Computed values

Crystal; Space group; System; Theory; Remark; Isotropic ²⁷Al hyperfine coupling a [MHz]; Axial ²⁷Al hyperfine coupling b (A∥ = a + 2b) [MHz]
wurtzite AlN; P6₃mc, hexagonal; nearest-neighbor Ca(Al)–B(Al) pair, charge 0, spin 1/2, about Cs symmetry, nucleus: Al with 4 N at 1.87 to 1.92 Å, 1.92 Å from the atom with the most spin; r2SCAN on HSE06 geometries; the isotropic part lacks core polarization; -25.2; 0.94